Computed values

Q: What does DFT-r2SCAN give for the AcBr$_{2}$I (1 0 0) surface (space group Cmcm) (9.6 Å thick film)?
A: The electron affinity (EA) is 2.7 eV.

Task: estimate the r2SCAN+rVV10 result for CoGaMo (space group I4mm).
Answer: net magnetic moment μ 0.2 μB/atom

Task: estimate the optB88-vdW result for a neutral Si-on-Mg antisite (8-fold site) in Sr2Mg5Si3 (space group P4mm) (30-atom cell).
Answer: density of electronic states g(E) within roughly 0.4 eV on either side of the Fermi level 0.219 states/eV per atom

Task: estimate the SevenNet-0 (machine-learned potential) result for a neutral vacant Ga site (site 3 of 3) in Al$_{3}$As$_{2}$Ga$_{3}$P$_{4}$ (space group Cm) (36-atom supercell, elemental reference states).
Answer: formation energy 2.5 eV

Task: estimate the DFT-r2SCAN result for a S substitutional on O (next to 4 La) in pyrochlore Ir$_{2}$La$_{2}$O$_{7}$ (substituted fraction x = 1/28).
Answer: density of electronic states g(E) within roughly 0.4 eV on either side of the Fermi level 0.415 states/eV per atom

Q: What does vdW-DF3-opt2 give for the F$_{8}$SiSr$_{2}$ (0 0 1) surface (space group C2/m) (13.1 Å thick film)?
A: The electron affinity (EA) is 1.4 eV.

Q: What does PBE0 give for a Nb substitutional on Si in CN$_{4}$Si$_{2}$ (space group Pc) (substituted fraction x = 1/8) (remark: doubtful)?
A: The calculated largest energy gap near the Fermi level is 2.476 eV.

Q: What does HSE12s+SOC give for the (110) surface of SnSeTe (space group C2/m) (7.6 Å film) (remark: doubtful: this k-mesh is coarse for a metal)?
A: The WF is 5.0 eV.

Task: estimate the r2SCAN+rVV10 result for a Sn substitutional on Ta in L21 AlCo$_{2}$Ta (substituted fraction x = 1/8).
Answer: substitution energy 1.5 eV

Q: What does r2SCAN+D3(BJ) give for AsClTe (space group Cmc2$_{1}$)?
A: The hole effective mass (harmonic mean over directions) is 0.769 m_0.

Task: estimate the PET-OMat-S (machine-learned potential) result for a Pt substitutional on Ir in CrIr$_{3}$ (space group Pm$\bar{3}$m) (substituted fraction x = 1/24).
Answer: substitution energy 0.1 eV

Q: What does DFT-PBEsol give for a neutral interstitial H atom in La$_{9}$ScSn$_{2}$ (space group P4/mmm) (24-atom simulation cell)?
A: The density of electronic states g(E) within roughly 0.4 eV on either side of the Fermi level is 1.216 states/eV per atom.